Calculated properties

Calculations on Ga2Se2S3 (space group Cm) with LC-ωPBE (remark: doubtful: it includes the strain energy of another functional's geometry) yield an energy of mixing ΔE_mix (reference states: Ga2Se5 and Ga2S5, both in space group I4/m) of -93.85 meV atom⁻¹.